hybrid DFT (HSE06) predicts that SrPd2As2 (I4/mmm) (remark: without LO-TO splitting) has a highest zone-center phonon frequency of 205 cm⁻¹.
DFT (r2SCAN) predicts that ZrTiNb2Si2 (P4mm) (remark: without LO-TO splitting) has a highest zone-center phonon frequency of 387 cm⁻¹.
PET-OMAD-S+D3(BJ) (machine-learned potential) gives Al₂Cd₂Se₃Te₂ (P3̄m1, No. 164) (constrained to the Mg₂Al₂Se₃Te₂ lattice) (remark: without LO-TO splitting) a highest zone-center phonon frequency of 476 cm⁻¹.
MACE-MPA-0 (machine-learned potential) predicts that CdCu₂SiTe₃Se (Cm, No. 8) (remark: without LO-TO splitting) has a highest zone-center phonon frequency of 335 cm⁻¹.
PET-OMAD-S (machine-learned potential) predicts that Ga₅N₄As (I4̄m2, No. 119) (remark: without LO-TO splitting) has a highest zone-center phonon frequency of 624 cm⁻¹.
hybrid DFT (HSE06) predicts that Si₃CGe₂ (I4̄m2, No. 119) (remark: without LO-TO splitting) has a highest zone-center phonon frequency of 607 cm⁻¹.
MACE-MPA-0 (machine-learned potential) gives LiSr₂Si (Amm2, No. 38) (remark: doubtful: it relaxed to a cell whose proportions differ from the given one's by over 8%; without LO-TO splitting) a highest zone-center phonon frequency of 359 cm⁻¹.
DFT-PBEsol gives Zn₅MgSe₂Te₄ (P3m1, No. 156) (remark: without LO-TO splitting) a highest zone-center phonon frequency of 274 cm⁻¹.
DFT-PBEsol predicts that AlGa₂PAs₂ (I4̄m2, No. 119) (remark: without LO-TO splitting) has a highest zone-center phonon frequency of 384 cm⁻¹.
PET-MAD-S 1.6 (machine-learned potential) predicts that Pt₄Ti₂HfP₄ (I4̄2m, No. 121) (remark: without LO-TO splitting) has a highest zone-center phonon frequency of 345 cm⁻¹.
DFT (r2SCAN) predicts that AlCu (P6/mmm, No. 191) (constrained to the NiAl lattice) (remark: without LO-TO splitting) has a highest zone-center phonon frequency of 429 cm⁻¹.
PET-OMAD-S (machine-learned potential) predicts that Bi₆Ag₃PtNi₂ (R3̄, No. 148) (biaxial ε∥ = -0.5%, (0001) plane) (remark: without LO-TO splitting) has a highest zone-center phonon frequency of 166 cm⁻¹.